DFT results

CoPt6Sn (P4/mmm) was studied in DFT-r2SCAN, where its average DOS within approximately ±0.2 eV of the Fermi level equals 0.694 states/eV per atom, its spin polarization around the Fermi energy equals -8.91 % and its largest atomic spin magnetic moment equals 2.440 μ_B.
BeCuSn2As4 (I-4) was studied in MS-PBEl, where its average DOS within approximately ±0.2 eV of the Fermi level equals 0.373 states/eV per atom.
Sc3Pd2GaSn3 (P-6) was studied in PBEsol+D3(BJ)-ATM, where its average DOS within approximately ±0.2 eV of the Fermi level equals 0.559 states/eV per atom.
Sc2Pt6B (Fm-3m) (on the lattice of Sc2Ni6B) was studied in DFT-HSE06, where its average DOS within approximately ±0.2 eV of the Fermi level equals 0.766 states/eV per atom.
Within OFR2, Sr2Pd4ZnPb3 (P-4m2) is found to have an average DOS within approximately ±0.2 eV of the Fermi level of 0.503 states/eV per atom.
TiRu4Al3 (P4/mmm) was studied in MS2, where its average DOS within approximately ±0.2 eV of the Fermi level equals 0.705 states/eV per atom.
Ru5Ge2Si3 (P2/m) was studied in LDA (VWN), where its average DOS within approximately ±0.2 eV of the Fermi level equals 0.173 states/eV per atom.
CuGaF4 (P-43m) (at 4 GPa) was studied in DFT-r2SCAN, where its average DOS within approximately ±0.2 eV of the Fermi level equals 1.226 states/eV per atom.
Within DFT (LDA), AgCu3Zn4 (P4/mmm) is found to have an average DOS within approximately ±0.2 eV of the Fermi level of 0.244 states/eV per atom.
BiTaS4 (C2/m) was studied in DFT (LDA), where its average DOS within approximately ±0.2 eV of the Fermi level equals 0.129 states/eV per atom.
MoPt3 (P63/mmc) was studied in MS-B86bl, where its average DOS within approximately ±0.2 eV of the Fermi level equals 0.675 states/eV per atom and its total energy with respect to the Pmmn structure equals 50.12 meV atom⁻¹.
Within DFT-PBEsol, MgRhCuZn (Pmmm) is found to have an average DOS within approximately ±0.2 eV of the Fermi level of 0.273 states/eV per atom and an avg. Fermi velocity v_F of 6.635 10⁵ m/s.
Within DFT-PBEsol, Rh4Fe (R-3m) is found to have an average DOS within approximately ±0.2 eV of the Fermi level of 1.279 states/eV per atom, a spin polarization around the Fermi energy of -5.19 %, a VRH shear modulus G of 151.5 GPa, a VRH Young's modulus of 381.6 GPa, an elastic constant C11 of 498.2 GPa and an elastic constant C12 of 161.9 GPa.
Within DFT-PBEsol, Ca2Ni3 (P-3m1) is found to have an average DOS within approximately ±0.2 eV of the Fermi level of 0.852 states/eV per atom, a VRH shear modulus G of 23.22 GPa, a VRH Young's modulus of 59.11 GPa, an elastic constant C11 of 137.9 GPa, an elastic constant C12 of 45.05 GPa and an elastic constant C13 of 9.35 GPa.
Within HSEsol, HfZr3Sn2As2 (P3m1) is found to have an average DOS within approximately ±0.2 eV of the Fermi level of 0.530 states/eV per atom.
Within DFT-PBEsol, CaYAg2Ga4 (Amm2) is found to have an average DOS within approximately ±0.2 eV of the Fermi level of 0.317 states/eV per atom.
Ta3Ru3AgAl (Pmm2) was studied in DFT-PBEsol, where its average DOS within approximately ±0.2 eV of the Fermi level equals 0.728 states/eV per atom, its VRH shear modulus G equals 79.47 GPa, its VRH Young's modulus equals 213.3 GPa, its VRH Poisson's ratio equals 0.342, its longitudinal acoustic velocity (polycrystalline average) equals 5.018 km/s and its shear sound speed (polycrystalline) equals 2.457 km/s.
Within DFT-PBEsol, Nb7Ge (I4/mmm) is found to have an average DOS within approximately ±0.2 eV of the Fermi level of 1.096 states/eV per atom.
Within DFT-PBEsol, EuPtGe3 (I4mm) is found to have an average DOS within approximately ±0.2 eV of the Fermi level of 0.786 states/eV per atom, a spin polarization around the Fermi energy of 59.02 % and a largest atomic spin magnetic moment of 6.518 μ_B.
Within LAK, InBNSb (P3m1) is found to have an average DOS within approximately ±0.2 eV of the Fermi level of 0.203 states/eV per atom.
Within LAK, 3R-CaSi2 (R-3m) is found to have an average DOS within approximately ±0.2 eV of the Fermi level of 0.190 states/eV per atom and an avg. Fermi velocity v_F of 3.793 10⁵ m/s.
Ti3Fe4 (I4/mmm) was studied in DFT-PBEsol (remark: doubtful), where its average DOS within approximately ±0.2 eV of the Fermi level equals 1.106 states/eV per atom, its spin polarization around the Fermi energy equals -9.44 % and its largest atomic spin magnetic moment equals 1.876 μ_B.
Within rMS-RPBEl, BaPd2O3 (Cmmm) is found to have an average DOS within approximately ±0.2 eV of the Fermi level of 0.436 states/eV per atom.
Within LDA+SOC, CeNi2Al3 (P6/mmm) is found to have an average DOS within approximately ±0.2 eV of the Fermi level of 1.131 states/eV per atom.
Within DFT (LDA), VZnGa2 (I-4m2) (+1.2% strain applied along the [001] axis) is found to have an average DOS within approximately ±0.2 eV of the Fermi level of 0.458 states/eV per atom, an avg. Fermi velocity v_F of 3.863 10⁵ m/s, a strain-induced change in total energy of 1.258 meV atom⁻¹ and a uniaxial normal stress (compression negative) of 2.628 GPa.
Pt3Al (Pm-3m) (-2% biaxial strain in the (111) plane) was studied in DFT-PBEsol, where its average DOS within approximately ±0.2 eV of the Fermi level equals 0.626 states/eV per atom, its avg. Fermi velocity v_F equals 3.948 10⁵ m/s, its strain-induced change in total energy equals 19.83 meV atom⁻¹ and its average of the two in-plane principal stresses (tension taken as positive) equals -10.92 GPa.
TaWSi2 (R-3m) was studied in DFT-PBEsol, where its average DOS within approximately ±0.2 eV of the Fermi level equals 0.734 states/eV per atom and its avg. Fermi velocity v_F equals 4.659 10⁵ m/s.
Er2SbSe (R-3m) (in the Sc2SbSe lattice) was studied in DFT-PBEsol, where its average DOS within approximately ±0.2 eV of the Fermi level equals 3.130 states/eV per atom, its avg. Fermi velocity v_F equals 0.585 10⁵ m/s, its spin polarization around the Fermi energy equals -94.60 % and its largest atomic spin magnetic moment equals 2.531 μ_B.
SbBPAs (R3m) was studied in DFT-r2SCAN, where its average DOS within approximately ±0.2 eV of the Fermi level equals 0.217 states/eV per atom and its avg. Fermi velocity v_F equals 13.49 10⁵ m/s.
Within r2SCAN+D3(BJ)-ATM, Pd5Ag (C2/m) is found to have an average DOS within approximately ±0.2 eV of the Fermi level of 1.591 states/eV per atom.
Within OFR2, KRuO3 (R-3) (+1.5% biaxial strain in the (0001) plane) (remark: doubtful: the average over energy may be far from the value at the Fermi level itself, and can even change the other way) is found to have an average DOS within approximately ±0.2 eV of the Fermi level of 0.492 states/eV per atom.
Within OFR2, CaNb2In4 (I4/mmm) is found to have an average DOS within approximately ±0.2 eV of the Fermi level of 0.627 states/eV per atom.